Calculated properties

[DFT (PBEsol)] rock-salt ScN (Fm-3m), neutral Sc vacancy, 32-atom cell: density of states within about 0.4 eV of the Fermi level = 0.259 states/eV per atom
[DFT (PBEsol)] HfTaNb4N6 (hafnium tantalum niobium nitride) (Pm), substitutional carbon impurity at the nitrogen site (next to 1 Hf, 3 Nb and 2 Ta), 1/12 substitution: density of states within about 0.4 eV of the Fermi level = 0.300 states/eV per atom
[r2SCAN meta-GGA] As (Cmce), germanium on a lattice site, 1/24 substitution: density of states within about 0.4 eV of the Fermi level = 0.149 states/eV per atom
[DFT-LDA] InAs (R-3m), under +0.8% of biaxial strain in the (111) plane: density of states within about 0.4 eV of the Fermi level = 0.530 states/eV per atom
[DFT (PBEsol)] Ag6InSn (P4/mmm): density of states within about 0.4 eV of the Fermi level = 0.323 states/eV per atom
[DFT (PBE)] Ca-Pd-Pb compound CaPdPb (P-62m), substitutional gold impurity at the palladium site (next to 3 Ca and 6 Pb), 16.7% Au doping: density of states within about 0.4 eV of the Fermi level = 0.453 states/eV per atom
[DFT (PBEsol)] Si4Ge3Sn (P3m1), neutral germanium antisite on the silicon site (next to 1 Ge and 3 Sn), 32 atoms per supercell: density of states within about 0.4 eV of the Fermi level = 0.087 states/eV per atom
[DFT (PBEsol)] NbWTe4 (niobium tungsten telluride), 2D sheet (remark: doubtful): density of states within about 0.4 eV of the Fermi level = 0.570 states/eV per atom
[DFT (PBEsol)] Au-Cu-Al compound AuCuAl4 (I422), neutral aluminum antisite on the gold site, 24 atoms per supercell: density of states within about 0.4 eV of the Fermi level = 0.302 states/eV per atom
[MS2] Nb2WMoSe8 (niobium tungsten molybdenum selenide) (Pmm2), substitutional bromine impurity at the selenium site (site 2 of 4), 1/16 substitution: density of states within about 0.4 eV of the Fermi level = 0.299 states/eV per atom
[DFT (PBEsol)] HfTiN2 (hafnium titanium nitride) (C2): density of states within about 0.4 eV of the Fermi level = 0.402 states/eV per atom
[PBE+D2] Cu2SO, sheet (remark: doubtful: the average over energy may be far from the value at the Fermi level itself, and can even change the other way): density of states within about 0.4 eV of the Fermi level = 0.447 states/eV per atom
[rev-vdW-DF2] Ti2CN (R-3m): density of states within about 0.4 eV of the Fermi level = 0.326 states/eV per atom
[LAK] NbMoRu6 (P4/mmm), neutral Mo vacancy, under +2% of biaxial strain in the (001) plane, 32-atom cell: density of states within about 0.4 eV of the Fermi level = 1.127 states/eV per atom
[DFT (PBE)] AgAl3 (C2/m), neutral Al vacancy (next to 3 Ag and 9 Al), 36-atom cell: density of states within about 0.4 eV of the Fermi level = 0.380 states/eV per atom
[r2SCAN+D3(BJ)] 1T-NbS2 (P-3m1): density of states within about 0.4 eV of the Fermi level = 0.515 states/eV per atom, highest zone-centre vibration of the computed cell = 402.3 cm⁻¹
[r2SCAN meta-GGA] OsSe2 (Pa-3), Br substituting for Se, 1 in 16: density of states within about 0.4 eV of the Fermi level = 0.099 states/eV per atom
[vdW-DF-cx] TaC (tantalum carbide) (P63mc), substitutional phosphorus impurity at the tantalum site (site 2 of 2), 1/16 substitution: density of states within about 0.4 eV of the Fermi level = 0.349 states/eV per atom
[r2SCAN meta-GGA] GeSi3C3Sn (P3m1), neutral vacancy on the silicon sublattice (next to 4 C), 32 atoms per supercell: density of states within about 0.4 eV of the Fermi level = 0.161 states/eV per atom
[r2SCAN meta-GGA] TiNbSi4 (Amm2), neutral Si vacancy (site 2 of 4), 30-atom cell: density of states within about 0.4 eV of the Fermi level = 0.307 states/eV per atom
[r2SCAN meta-GGA] HfTa3Nb2N6 (hafnium tantalum niobium nitride) (Cm): density of states within about 0.4 eV of the Fermi level = 0.291 states/eV per atom
[DFT (PBEsol)] TiMo3N4 (titanium molybdenum nitride) (P-6m2), substitutional manganese impurity at the molybdenum site (site 2 of 2), 1/12 substitution: density of states within about 0.4 eV of the Fermi level = 0.451 states/eV per atom, spin polarisation near the Fermi level = -2.58 %, net spin moment of the cell = 1.937 μB, largest spin moment on one atom = 1.859 μB
[vdW-DF-cx] Hf (Cmcm), zirconium on a lattice site, 3.12% Zr doping, +0.75% biaxial strain in the (10-10) plane: density of states within about 0.4 eV of the Fermi level = 0.889 states/eV per atom
[optB88-vdW] Ti2SiGe (C2/m), In substituting for Si, 25% In: density of states within about 0.4 eV of the Fermi level = 0.654 states/eV per atom